## orthorhombic Ba3Br2Cl4 (#38)
r2SCAN+D3(BJ)-ATM results
remark: doubtful
hole mass (harmonic mean over directions): 1.235 m_e

## Pb2Sb2O4IBr (Pm)
AM05 results
hole mass (harmonic mean over directions): 1.181 m_e
energy of mixing from PbSbO2I and PbSbO2Br in the P21/m structure: 2.705 meV/atom

## orthorhombic InGa2Al2N5 (#44)
DFT (PBEsol) results
hole mass (harmonic mean over directions): 0.515 m_e
shear modulus (Hill average): 93.66 GPa
Young's modulus (Hill average): 239.6 GPa
Poisson's ratio (Hill average): 0.279
Vickers hardness (empirical estimate): 14.14 GPa

## orthorhombic GaAl2As2Sb (#44)
DFT (PBEsol) results
remark: doubtful
hole mass (harmonic mean over directions): 0.168 m_e

## monoclinic CaGe4O9 (#5)
r2SCAN+D3(BJ)-ATM results
remark: doubtful
hole mass (harmonic mean over directions): 4.696 m_e

## tetragonal Ca2InO3Cl (#129)
DFT (PBEsol) results
hole mass (harmonic mean over directions): 0.862 m_e

## trigonal RbGaSbH (#156)
WC results
hole mass (harmonic mean over directions): 0.101 m_e

## monoclinic PbZn3TeSeS2 (#6)
DFT (PBEsol) results
hole mass (harmonic mean over directions): 0.852 m_e
shear modulus (Hill average): 13.97 GPa
Young's modulus (Hill average): 38.26 GPa
highest zone-centre vibration of the computed cell: 310.4 cm⁻¹
energy of mixing from PbZn3TeSe3 and PbZn3TeS3 in the Pm structure: 13.41 meV/atom
Poisson's ratio (Hill average): 0.369

## cubic Ca6SnS8 (#225)
DFT (PBEsol) results
hole mass (harmonic mean over directions): 0.516 m_e
shear modulus (Hill average): 34.28 GPa
Young's modulus (Hill average): 84.61 GPa
elastic constant C11: 114.2 GPa
elastic constant C12: 22.43 GPa

## trigonal Ca3SrTaNbO9 (#156)
r2SCAN+D3(BJ) results
remark: doubtful
hole mass (harmonic mean over directions): 1.877 m_e

## monoclinic MgSiP2O8 (#12)
WC results
hole mass (harmonic mean over directions): 1.711 m_e

## orthorhombic LuScO2BrCl (#25)
r2SCAN+D3(BJ) results
remark: doubtful
hole mass (harmonic mean over directions): 1.013 m_e